Compound, Symmetry, Case, Method, r2SCAN molecular adsorption energy of H2O [eV]
Li7Hg2, P-3m1, (10-12)-oriented surface, r2SCAN, -0.74
LaNi2In2, C2/m, (310)-oriented surface, r2SCAN, -0.72
Zr4CN, I4_1md, (100)-oriented surface, r2SCAN, -1.15
Mn5B3, I4/mcm, (100)-oriented surface, r2SCAN, -0.81
Cu7Ag, Fm-3m, (111)-oriented surface, r2SCAN, -0.32
NpIn3, Pm-3m, (111)-oriented surface, r2SCAN, -0.76
PtTi3N2, P6_3/mmc, (10-10)-oriented surface, r2SCAN, -0.88
Zr2In2N, P-3m1, (0001)-oriented surface, r2SCAN, -0.35
LaNi4Pt, F-43m, (100)-oriented surface, r2SCAN, -0.99
Ti4Ta2C5, C2/m, (131)-oriented surface, r2SCAN, -0.79
Sc6MnRu5, Immm, (011)-oriented surface, r2SCAN, -0.92
iron monoboride, Cmcm, (111)-oriented surface, r2SCAN, -0.46
Ir3Ge, I4/mcm, (101)-oriented surface, r2SCAN, -0.55
TiNi2B4, Immm, (112)-oriented surface, r2SCAN, -0.86
BaAuSn3, I4mm, (112)-oriented surface, r2SCAN, -0.68
TiGe, Pnma, (210)-oriented surface, r2SCAN, -0.82